Simulation summary

* adsorption layer of CHC on the molybdenum/nitrogen-terminated (001) facet of beta-phase Mo2N, 1.08 nm² cell: optB88-vdW//rev-vdW-DF2 (remark: not checked against measurements) E_f per adsorbate at 0.9 nm⁻² (average, referenced to CH4(g) and H2(g)) 2.12 eV, E_f per adsorbate at 1.9 nm⁻² (average, referenced to CH4(g) and H2(g)) 2.17 eV, E_f per adsorbate at 3.7 nm⁻² (average, referenced to CH4(g) and H2(g)) 2.16 eV, E_f per adsorbate at 5.6 nm⁻² (average, referenced to CH4(g) and H2(g)) 2.20 eV, E_f per adsorbate at 6.5 nm⁻² (average, referenced to CH4(g) and H2(g)) 2.50 eV, E_f per adsorbate at 7.4 nm⁻² (average, referenced to CH4(g) and H2(g)) 2.71 eV
* atomic I adlayer on Al-terminated Ni2Al3(10-11), 1.21 nm² cell: rev-vdW-DF2 (remark: not checked against measurements) mean reaction energy per adsorbate for forming the adlayer from I2(g), at 5.8 nm⁻² -1.92 eV, mean reaction energy per adsorbate for forming the adlayer from I2(g), at 6.6 nm⁻² -1.78 eV, mean reaction energy per adsorbate for forming the adlayer from I2(g), at 7.4 nm⁻² -1.71 eV
* atomic boron overlayer on the molybdenum (111) surface, 1.2 nm² cell: rev-vdW-DF2 (remark: the surface itself rearranges) E_f per adsorbate at 14.1 nm⁻² (average, referenced to BH3(g) and H2(g)) -1.72 eV
* an adlayer of CH3O on Si/Ti-terminated C54-TiSi2(131) (axes a < b < c), 1.11 nm² cell: optB88-vdW//rev-vdW-DF2 (remark: not checked against measurements) adlayer energy of formation normalized per adsorbate, 0.9 adsorbates per nm², reference gases CH4, H2O and H2 -0.78 eV, adlayer energy of formation normalized per adsorbate, 2.7 adsorbates per nm², reference gases CH4, H2O and H2 -0.79 eV, adlayer energy of formation normalized per adsorbate, 5.4 adsorbates per nm², reference gases CH4, H2O and H2 -0.45 eV, adlayer energy of formation normalized per adsorbate, 6.3 adsorbates per nm², reference gases CH4, H2O and H2 -0.34 eV, adlayer energy of formation normalized per adsorbate, 9.0 adsorbates per nm², reference gases CH4, H2O and H2 -0.12 eV, adlayer energy of formation normalized per adsorbate, 10.0 adsorbates per nm², reference gases CH4, H2O and H2 0.06 eV
* an adlayer of atomic O on Si-terminated MnP-type RhSi(011) (axes b < a < c), 1.58 nm² cell: RPBE//rev-vdW-DF2 (remark: not checked against measurements; the surface itself rearranges; may be far too high, as forms that rebuild the surface were set aside) mean reaction energy per adsorbate for forming the adlayer from O2(g), at 8.8 nm⁻² -2.20 eV, mean reaction energy per adsorbate for forming the adlayer from O2(g), at 10.1 nm⁻² -2.14 eV, mean reaction energy per adsorbate for forming the adlayer from O2(g), at 13.9 nm⁻² -2.03 eV
* N(CH3)2 adsorbed on Si/Ti-terminated Ti5Si3(0001), 1.44 nm² cell: optB88-vdW//rev-vdW-DF2 (remark: not checked against measurements; the surface itself rearranges; its magnetic state may differ from rev-vdW-DF2's) adlayer energy of formation normalized per adsorbate, 4.9 adsorbates per nm², reference gases CH4, NH3 and H2 0.81 eV
* atomic Nb adlayer on Si-terminated NbSi2(10-12), 1.53 nm² cell: rev-vdW-DF2 (remark: not checked against measurements; the surface itself rearranges; may be far too high, as forms that rebuild the surface were set aside) E_f per adsorbate at 6.5 nm⁻² (average, referenced to bulk Nb) 0.17 eV, E_f per adsorbate at 7.8 nm⁻² (average, referenced to bulk Nb) 0.18 eV
* an adlayer of atomic O on Si-terminated hexagonal MoSi2(10-11), 1.07 nm² cell: optB88-vdW//rev-vdW-DF2 (remark: not checked against measurements; lies above a mixture of thinner and denser layers in rev-vdW-DF2) mean reaction energy per adsorbate for forming the adlayer from O2(g), at 3.7 nm⁻² -3.62 eV, mean reaction energy per adsorbate for forming the adlayer from O2(g), at 9.4 nm⁻² -3.74 eV
* atomic chlorine overlayer on the rhodium (111) surface, 1.01 nm² cell: RPBE//rev-vdW-DF2 mean reaction energy per adsorbate for forming the adlayer from Cl2(g), at 8.9 nm⁻² -1.20 eV, mean reaction energy per adsorbate for forming the adlayer from Cl2(g), at 10.9 nm⁻² -0.87 eV, mean reaction energy per adsorbate for forming the adlayer from Cl2(g), at 11.9 nm⁻² -0.75 eV
* adlayer of iPr-amd on Co(0001), 1.33 nm² cell, iPr-amd: N,N'-diisopropylacetamidinate: rev-vdW-DF2 (remark: not checked against measurements; at best metastable in rev-vdW-DF2; a forced packing, past saturation; the program warned about an electronic state) adlayer energy of formation normalized per adsorbate, 3.0 adsorbates per nm², reference gases CH4, NH3 and H2 7.65 eV
* Hf/N-terminated HfN(100) with an adlayer of I atoms, 1.03 nm² cell: rev-vdW-DF2 (remark: not checked against measurements; the program warned about an electronic state) mean reaction energy per adsorbate for forming the adlayer from I2(g), at 1.0 nm⁻² -2.60 eV, mean reaction energy per adsorbate for forming the adlayer from I2(g), at 1.9 nm⁻² -2.53 eV, mean reaction energy per adsorbate for forming the adlayer from I2(g), at 2.9 nm⁻² -2.46 eV, mean reaction energy per adsorbate for forming the adlayer from I2(g), at 3.9 nm⁻² -2.42 eV, mean reaction energy per adsorbate for forming the adlayer from I2(g), at 4.9 nm⁻² -2.40 eV, mean reaction energy per adsorbate for forming the adlayer from I2(g), at 5.8 nm⁻² -2.24 eV
* atomic chlorine overlayer on the ruthenium (0001) surface, 1.02 nm² cell: rev-vdW-DF2 (remark: a forced packing, past saturation) mean reaction energy per adsorbate for forming the adlayer from Cl2(g), at 12.8 nm⁻² -1.50 eV